the WS2/Ga2S3 heterobilayer with polar α-In2Se3-type Ga2S3 (2×2 WS2 on the octahedral side of a √3×√3 polar layer strained to match, 30° twist, P away from WS2) was studied in optB86b-vdW (remark: not checked against measurements), where its ΔE_v (WS2 edge minus polar-layer edge) equals 1.095 eV, its WS2 VBM with respect to the vacuum level below the polar layer equals -4.540 eV, its ΔE_C (WS2 − polar layer) equals 1.323 eV and its E_CB of WS2 on the vacuum scale (zero in the vacuum beneath the polar layer) equals -2.644 eV.
a stack of SiO2 on Si0.75Ge0.25(001) strained to Si (interface #2) was studied in TASK (remark: one small model of the interface; the alloy is an ordered stand-in; the same calculation in HSE06 missed its lab check), where its VBM difference, Si0.75Ge0.25 minus amorphous SiO2 equals 4.13 eV and its conduction-band discontinuity ΔE_c, amorphous SiO2 minus Si0.75Ge0.25 equals 3.53 eV.
a stack of orthorhombic HfO2(100) on amorphous Al2O3 (interface #1) was studied in HSE (remark: one small model of the interface; this method missed its lab check), where its valence band offset (VBM of orthorhombic HfO2 less that of amorphous Al2O3) equals -0.34 eV and its conduction band offset (CBM of amorphous Al2O3 less that of orthorhombic HfO2) equals -0.25 eV.
a stack of amorphous HfO2 on amorphous SiO2 (model 2) (interface #2) was studied in HSE (remark: one small model of the interface; this method missed its lab check), where its hole barrier from the VBM of amorphous HfO2 to the VBM of amorphous SiO2 (valence band offset) equals 0.52 eV and its conduction band offset, E_C(a-SiO2) − E_C(a-HfO2) equals 1.40 eV.
a stack of HfO2 on GaN(0001) (interface 2, the N face, (000-1), of GaN against HfO2) was studied in r²SCAN (remark: one small model of the interface; the same calculation in HSE06 missed its lab check), where its VBM difference, GaN minus amorphous HfO2 equals 0.50 eV and its conduction-band discontinuity ΔE_c, amorphous HfO2 minus GaN equals 1.58 eV.
a stack of SiO2 on 3C-SiC(001) (interface #1) was studied in HSE (remark: one small model of the interface; this method missed its lab check), where its valence band offset (VBM of 3C-SiC less that of amorphous SiO2) equals 2.13 eV and its conduction band offset (CBM of amorphous SiO2 less that of 3C-SiC) equals 3.12 eV.
Within HISS, a SiO2/Si(111) stack (interface #2) (remark: one small model of the interface; the same calculation in HSE06 missed its lab check) is found to have a valence band edge of Si relative to that of amorphous SiO2 of 4.15 eV and a ΔE_C = E_C(a-SiO2) − E_C(Si) of 2.99 eV.
Within HSE, HfO2 on Si(110) with a SiO2 interlayer (interface 4, the lower (110) face of Si against SiO2) (remark: one small model of the interface; this method missed its lab check) is found to have a valence band edge of Si relative to that of amorphous SiO2 of 3.59 eV and a ΔE_C = E_C(a-SiO2) − E_C(Si) of 2.75 eV.
a heterobilayer with GaSe-structured AlS on top of polar α-In2Se3 (2×2 on √3×√3 cells, rotated by 30°, the polar layer strained to fit, the polar layer's dipole away from GaSe-type AlS, which lies on its sixfold side) was studied in HSE06 on r2SCAN+rVV10 geometries (remark: not checked against measurements), where its valence band offset (GaSe-type AlS's edge minus the polar layer's) equals 0.348 eV, its valence band edge of GaSe-type AlS relative to the vacuum below the polar layer equals -5.368 eV, its conduction band offset (GaSe-type AlS's edge minus the polar layer's) equals 1.517 eV and its conduction band edge of GaSe-type AlS relative to the vacuum below the polar layer equals -2.683 eV.
Within HISS, a stack of pseudomorphic In0.5Ga0.5As on InP(001) (interface 1) (remark: the alloy is an ordered stand-in; the same calculation in HSE06 missed its lab check) is found to have a valence band offset (VBM of In0.5Ga0.5As less that of InP) of 0.50 eV.
a stack of amorphous Al2O3 on SnO(001) (interface #1) was studied in HISS (remark: one small model of the interface; the same calculation in HSE06 missed its lab check), where its VBM difference, SnO minus amorphous Al2O3 equals 3.59 eV and its conduction-band discontinuity ΔE_c, amorphous Al2O3 minus SnO equals 2.52 eV.
a bilayer heterojunction with a MoS2 top layer and a polar CuInP2S6 bottom layer (2×2 on 1×1 unit cells, mismatch taken up by the polar layer, its dipole directed away from MoS2, which is on the side opposite the Cu atoms) was studied in rev-vdW-DF2 (remark: not checked against measurements), where its ΔE_v (MoS2 edge minus polar-layer edge) equals 0.432 eV, its MoS2 VBM with respect to the vacuum level below the polar layer equals -5.707 eV, its ΔE_C (MoS2 − polar layer) equals 0.899 eV and its E_CB of MoS2 on the vacuum scale (zero in the vacuum beneath the polar layer) equals -3.949 eV.
Within HSE, a stack of GeO2 on Ge(001) (model 2) (interface #2) (remark: one small model of the interface; this method missed its lab check) is found to have a valence band edge of Ge relative to that of amorphous GeO2 of 3.35 eV and a ΔE_C = E_C(a-GeO2) − E_C(Ge) of 1.17 eV.
Within HSE06+D3(BJ), a stack of amorphous Al2O3 on monolayer WSe2 (interface #2) (remark: one small model of the interface; this method missed its lab check) is found to have a valence band offset (VBM of monolayer WSe2 less that of amorphous Al2O3) of 2.20 eV and a conduction band offset (CBM of amorphous Al2O3 less that of monolayer WSe2) of 1.49 eV.
Within optB86b-vdW, a bilayer heterojunction with a SnS2 top layer and a polar CuInP2Se6 bottom layer (cells: √3×√3 on 1×1, rotation: 30°, strained to fit: polar layer, its dipole: toward SnS2, its contact side: with Cu) (remark: not checked against measurements) is found to have a ΔE_v (SnS2 edge minus polar-layer edge) of -1.235 eV, a SnS2 VBM with respect to the vacuum level below the polar layer of -6.967 eV and an E_CB of SnS2 on the vacuum scale (zero in the vacuum beneath the polar layer) of -5.395 eV.
monolayer H-MoTe2 on a polar monolayer of α-In2Se3-type Ga2S3 (1×1 on 1×1 cells, the polar layer strained to fit, the polar layer's dipole away from H-MoTe2, which lies on its sixfold side) was studied in rev-vdW-DF2 with spin-orbit coupling (remark: not checked against measurements), where its valence band offset (H-MoTe2's edge minus the polar layer's) equals 1.558 eV, its valence band edge of H-MoTe2 relative to the vacuum below the polar layer equals -3.789 eV, its conduction band offset (H-MoTe2's edge minus the polar layer's) equals 0.868 eV and its conduction band edge of H-MoTe2 relative to the vacuum below the polar layer equals -2.753 eV.
pseudomorphic AlAs on GaAs(001) (interface #2) was studied in HSE (remark: this method missed its lab check), where its valence band offset (VBM of GaAs less that of AlAs) equals 0.52 eV.
Within rev-vdW-DF2, monolayer PtS2 on a polar monolayer of α-In2Se3-type Ga2S3 (1×1 on 1×1 cells, the polar layer strained to fit, the polar layer's dipole away from PtS2, which lies on its sixfold side) (remark: not checked against measurements) is found to have a ΔE_v (PtS2 edge minus polar-layer edge) of 0.609 eV, a PtS2 VBM with respect to the vacuum level below the polar layer of -4.794 eV, a ΔE_C (PtS2 − polar layer) of 0.483 eV and an E_CB of PtS2 on the vacuum scale (zero in the vacuum beneath the polar layer) of -3.197 eV.
monolayer SnS2 on a polar monolayer of α-In2Se3-type Ga2Se3 (1×1 on 1×1 cells, the polar layer strained to fit, the polar layer's dipole away from SnS2, which lies on its sixfold side) was studied in HSE06 on r2SCAN+rVV10 geometries (remark: not checked against measurements), where its ΔE_v (SnS2 edge minus polar-layer edge) equals -1.047 eV, its SnS2 VBM with respect to the vacuum level below the polar layer equals -5.976 eV, its ΔE_C (SnS2 − polar layer) equals -0.368 eV and its E_CB of SnS2 on the vacuum scale (zero in the vacuum beneath the polar layer) equals -3.515 eV.
Within TASK, a stack of amorphous Al2O3 on β-Ga2O3(-201) (interface #2) (remark: one small model of the interface; the same calculation in HSE06 missed its lab check) is found to have a valence band offset (VBM of β-Ga2O3 less that of amorphous Al2O3) of -0.72 eV and a conduction band offset (CBM of amorphous Al2O3 less that of β-Ga2O3) of 2.62 eV.
Within HSE06 on r2SCAN+rVV10 geometries, a bilayer heterojunction with a HfS2 top layer and a polar CuInP2S6 bottom layer (√3×√3 overlayer rotated by 30° on a 1×1 polar layer strained to match it, the polar layer's out-of-plane polarization pointing away from HfS2, which sits on the face lacking Cu) (remark: not checked against measurements) is found to have a ΔE_v (HfS2 edge minus polar-layer edge) of 0.137 eV, a HfS2 VBM with respect to the vacuum level below the polar layer of -6.513 eV, a ΔE_C (HfS2 − polar layer) of -0.240 eV and an E_CB of HfS2 on the vacuum scale (zero in the vacuum beneath the polar layer) of -4.424 eV.
Within rev-vdW-DF2 with spin-orbit coupling, the BN/Ga2Se3 heterobilayer with polar α-In2Se3-type Ga2Se3 (√7×√7 on √3×√3 cells, rotated by 11°, the polar layer strained to fit, the polar layer's dipole towards BN, which lies on its fourfold side) (remark: not checked against measurements) is found to have a ΔE_v (BN edge minus polar-layer edge) of -1.041 eV, a BN VBM with respect to the vacuum level below the polar layer of -7.248 eV, a ΔE_C (BN − polar layer) of 2.764 eV and an E_CB of BN on the vacuum scale (zero in the vacuum beneath the polar layer) of -2.570 eV.
a stack of Si3N4 on GaN(1-100) (interface 2) was studied in r²SCAN (remark: one small model of the interface; the same calculation in HSE06 missed its lab check), where its VBM difference, GaN minus amorphous Si3N4 equals -1.07 eV and its conduction-band discontinuity ΔE_c, amorphous Si3N4 minus GaN equals 2.26 eV.
the ZrSe2/Ga2Se3 heterobilayer with polar α-In2Se3-type Ga2Se3 (1×1 polar layer strained to the 1×1 ZrSe2 lattice, with its polarization and tetrahedrally coordinated side toward the overlayer) was studied in rev-vdW-DF2 with spin-orbit coupling (remark: not checked against measurements; rough, as the gap is nearly or fully closed), where its ΔE_v (ZrSe2 edge minus polar-layer edge) equals -0.251 eV, its ZrSe2 VBM with respect to the vacuum level below the polar layer equals -6.333 eV and its E_CB of ZrSe2 on the vacuum scale (zero in the vacuum beneath the polar layer) equals -6.087 eV.
a stack of amorphous SiO2 on amorphous InGaZnO4 (model 2) (interface #1) was studied in HISS (remark: one small model of the interface; the same calculation in HSE06 missed its lab check), where its hole barrier from the VBM of amorphous InGaZnO4 to the VBM of amorphous SiO2 (valence band offset) equals 1.63 eV and its conduction band offset, E_C(a-SiO2) − E_C(a-InGaZnO4) equals 3.36 eV.
Within HISS, a stack of Al2O3 on Al0.25Ga0.75N(0001) (Al2O3/Ga-polar Al0.25Ga0.75N (0001) interface, interface 1) (remark: one small model of the interface; the same calculation in HSE06 missed its lab check) is found to have a VBM difference, Al0.25Ga0.75N minus amorphous Al2O3 of 0.44 eV and a conduction-band discontinuity ΔE_c, amorphous Al2O3 minus Al0.25Ga0.75N of 1.47 eV.
Within TASK, a stack of Al2O3 on As-terminated GaAs(001) (interface 1, the upper As-terminated (001) face of GaAs against Al2O3) (remark: one small model of the interface; the same calculation in HSE06 missed its lab check) is found to have a VBM difference, GaAs minus amorphous Al2O3 of 3.71 eV and a conduction-band discontinuity ΔE_c, amorphous Al2O3 minus GaAs of 0.85 eV.
a stack of Si4O5N2 on Si(001) (interface 2) was studied in HSE (remark: one small model of the interface; this method missed its lab check), where its valence band edge of Si relative to that of amorphous Si4O5N2 equals 2.21 eV and its ΔE_C = E_C(a-Si4O5N2) − E_C(Si) equals 2.66 eV.
Within r²SCAN, a stack of HfO2 on Ga-terminated GaAs(001) (interface 1, the upper cation-terminated (001) face of GaAs against HfO2) (remark: one small model of the interface; the same calculation in HSE06 missed its lab check) is found to have a VBM difference, GaAs minus amorphous HfO2 of 1.65 eV and a conduction-band discontinuity ΔE_c, amorphous HfO2 minus GaAs of 1.94 eV.
Within HSE, an Al2O3/Si(001) stack (interface 1, the upper (001) face of Si against Al2O3) (remark: one small model of the interface; this method missed its lab check) is found to have a valence band edge of Si relative to that of amorphous Al2O3 of 2.18 eV and a ΔE_C = E_C(a-Al2O3) − E_C(Si) of 2.13 eV.
Within HSE, a stack of HfO2 on In-terminated InP(001) (interface 2, the lower cation-terminated (001) face of InP against HfO2) (remark: one small model of the interface; this method missed its lab check) is found to have a VBM difference, InP minus amorphous HfO2 of 1.54 eV and a conduction-band discontinuity ΔE_c, amorphous HfO2 minus InP of 2.69 eV.
the SnS2/Ga2S3 heterobilayer with polar α-In2Se3-type Ga2S3 (cells: 1×1 on 1×1, strained to fit: polar layer, polar-layer dipole: away from SnS2, contact side: sixfold (CN = 6)) was studied in rev-vdW-DF2 (remark: not checked against measurements), where its ΔE_v (SnS2 edge minus polar-layer edge) equals 0.150 eV, its SnS2 VBM with respect to the vacuum level below the polar layer equals -5.569 eV, its ΔE_C (SnS2 − polar layer) equals 0.105 eV and its E_CB of SnS2 on the vacuum scale (zero in the vacuum beneath the polar layer) equals -4.066 eV.